## OH-covered wurtzite ZnO(0001) with 5.6 bridging OH groups per nm², reaction OH* + aniline → NHPh* + H2O (surface group's replacement), A = 1.08 nm² per surface cell
r²SCAN+rVV10 results
remark: the polar slab has an unscreened field; the product isn't quite the equation's
Zn-N bond length of the newly formed bond in the product: 1.98 Å